amorphous HfO2 with 6.7 OH/nm², H2O adsorbed on a full inhibitor layer of chlorotrimethylsilane (bound by SiMe3Cl + H* → SiC3H9* + HCl; 2.5 per nm²), lateral cell area: 1.19 nm² | transition-state theory on r²SCAN+rVV10 (remark: this method missed its lab check on layers' densities and losses; one patch of a glass that a learned potential made) | Arrhenius activation energy of molecular desorption (250 °C) 0.91 eV | log10 of the prefactor of molecular desorption in s⁻¹ (250 °C) 16.5 | log10 of the rate constant of molecular desorption in s⁻¹ (150 °C) 5.7 | log10 of the rate constant of molecular desorption in s⁻¹ (250 °C) 7.8 | log10 of the rate constant of molecular desorption in s⁻¹ (350 °C) 9.2 | log10 of the rate constant of molecular desorption in s⁻¹ (450 °C) 10.2